First-principles data

According to r2SCAN+rVV10 on r2SCAN geometries, the recoil ejection of HfF5 from the surface of fluorinated (-111) facet of m-HfO2 carrying 18.3 F per nm² (outward normal recoil on the HfF5 moiety as a whole, bridging ligands shared with neighbours included, surface coordination 3 Hf-O/7 F-Hf, Hf 1.78 Å down from the highest atom, 1.31 nm² surface cell, 0 K) (remark: not checked against measurements) has an unrelaxed binding energy of HfF5 (cost of removal as a neutral unit, all atoms fixed) of 20.03 eV.
According to r2SCAN+rVV10 on rev-vdW-DF2 geometries, an ordered monolayer of the carboxylic acid C8H8O2 (R-COOH → RCOO* + ½ H2, R = benzyl) on Al(111) (clean surface) (4.15 molecules/nm², 2 per cell) (remark: not checked against measurements) has a work function Φ of the uncoated substrate of 4.17 eV.
At the RPBE level, Cr diffusion in bulk hcp Ru (remark: the same calculation in r2SCAN missed its lab check) shows a ΔE_sub of Cr relative to the most stable Cr state there of 0.00 eV and an energy difference between the substitutional Cr–vacancy pair on Ru sites and the most stable state of Cr there of 2.68 eV.
At the r2SCAN ΔSCF on HSE06 geometries level, a C atom (bonded to 1 C at 1.52 Å and 3 Si at 1.97 to 1.98 Å; 1.6 Å from the defect's centre; 3.2 Å into the 4H-SiC from the interface at the C face (000-1) of 4H-SiC) at a Si vacancy (charge +2; 3.8 Å into the 4H-SiC from the interface at the C face (000-1) of 4H-SiC) in a stack of SiO2/4H-SiC structure with polar interfaces (remark: atoms' shifts narrowly missed their lab check; one small model of the interface; atoms move off their sites) shows a C 1s BE shift vs. the same atom without the defect of 1.83 eV.
According to r2SCAN, an O atom (bonded to 4 In; 2.90 Å from the defect) at an O vacancy holding one H (charge -1; as H on metal; the missing O was bonded to 4 In; nearest metals In at 1.6 Å, In at 2.0 Å, In at 2.3 Å, In at 2.7 Å and In at 3.8 Å) in amorphous In-Ga-Zn oxide (In:Ga:Zn = 4:1:1) (remark: not checked against measurements; a learned potential made the glass; it may ionize in a larger cell; metals trap two of the electrons, and in HSE06 such forms are almost never as stable as charge +1; without the cell's charged background, about 0.2 eV higher per unit of positive charge; with the core hole its sign may differ) has an initial-state contribution to the O 1s binding energy shift from the average over O atoms in the defect-free film of 0.19 eV and an initial-state chemical shift of the O 1s XPS binding energy from the same atom's defect-free value of 0.13 eV.
At the ωB97M-V//r2SCAN+rVV10 level, the reaction Al* + 3 F* + 3 Hdmae(g) → Al vacancy + Al(dmae)3(g) + 3 HF(g) (dmae = 2-dimethylaminoethoxide) at a top Al atom (originally bonded to 6 F) on α-AlF3(01-12) at its sixfold site (1.92 nm² cell) (remark: r2SCAN+rVV10 missed its lab check on which materials etch) shows an overall ΔE per removed atom of 5.22 eV.
According to PBEsol, gallium- and gadolinium-codoped wurtzite AlN, with 16.7% and 16.7% of cation sites occupied, respectively (zero pressure, single Al32Ga8Gd8N48 SQS realization, uniform (no nucleation or domain walls) switching through the layered hexagonal structure) (remark: the same calculation in r2SCAN+rVV10 missed its lab check; real films switch at far lower fields) has an intrinsic coercive field for forward switching, from the steepest slope of the energy path of 28.7 MV/cm and an intrinsic switching field from the maximum slope of the energy path, backward of 29.0 MV/cm.
According to r2SCAN with HSE06 band edges, C_Al in InAl3As4 in P-43m, no. 215 (atomically ordered alloy) (remark: this method missed its lab check) has a donor level (+1/0) above E_v of 1.24 eV, a donor ionization energy (+1/0) of 0.91 eV, an acceptor ionization energy (0/-1) of 1.58 eV and an acceptor level (0/-1) below E_c of 0.57 eV.
At the transition-state theory on HSE06-D3(BJ)//r2SCAN+rVV10 level, the reaction O-SiH3* + H2O2 → O-SiH2(OH)* + H2O (oxidant's insertion; following O-H* + SiH3(NiPr2) → O-SiH3* + HNiPr2; the grafted Si is bonded to one O of the surface) on SiO2(101) surface (α-cristobalite) bearing 4.9 OH/nm² as single silanols (periodic surface cell, 1.63 nm²) (remark: not checked against measurements) shows a log10[k(300 °C)/s⁻¹], starting from the adsorbed state of 2.4 and a log10[k(400 °C)/s⁻¹], starting from the adsorbed state of 3.7.
According to PBEsol (partly with r2SCAN force constants) + T-matrix and Boltzmann transport, As_O in cassiterite (SnO2) (charge state +3, off-site As (interstitial–vacancy-like), free-carrier scattering neglected, defect concentration 1×10²⁰ cm⁻³) (remark: the same calculation in r2SCAN missed its lab check on dopants that give free carriers; the defect's scattering is probably a little low) has a mean defect scattering rate of 1.5 THz phonons of 180 ns⁻¹, a mean defect scattering rate of 2 THz phonons of 120 ns⁻¹, a mean defect scattering rate of 3 THz phonons of 190 ns⁻¹, a mean defect scattering rate of 4 THz phonons of 190 ns⁻¹, a mean defect scattering rate of 6 THz phonons of 180 ns⁻¹ and a mean defect scattering rate of 8 THz phonons of 200 ns⁻¹.
At the PBEsol level, the band of the skeletal bend at CH bonded to two C and Ru (the lower in wavenumber of 2 such; 2 modes per cell) at the reacting site after the step RuCp2 → Ru(C5H5)* + C5H5* on bare Mo(110) (1.1 nm² cell) (remark: such values missed their lab check in r2SCAN+rVV10; the product may have lower forms) shows a harmonic vibrational frequency (intensity-weighted average) of 565 1/cm.
According to rev-vdW-DF2, an ordered monolayer of the thiol C4H10S (R-SH → RS* + ½ H2, R = butyl) on bare Cu(110) (3.72 molecules per nm², 1 per cell) (remark: not checked against measurements; without the metal adatoms that real thiolates bind; a thicker slab binds a little more weakly) has an energy of reaction per attached molecule starting from the unfunctionalised substrate and the gas (negative if downhill) of -1.68 eV and a reaction energy per unit area relative to the uncoated surface and gas-phase molecules (negative = favorable) of -6.2 eV/nm².